Computed values

crystal & symmetry & case & method & average DOS within approximately ±0.4 eV of the Fermi level [states/eV per atom] \\
\hline
NaAlGe & P4/nmm & - & PBE & 0.162 \\
pyrite-type nickel disulfide & - & $\mathrm{Sn_{Ni}}$ center, 1 in 8 & PBE & 0.681 \\
ZrTi$_{4}$N$_{5}$ & I4/m & $\mathrm{Mo_{Ti}}$ center, 1 in 16 & LDA & 0.411 \\
HfZrSe$_{2}$Te$_{2}$ & P3m1 & - & r²SCAN+rVV10 & 0.133 \\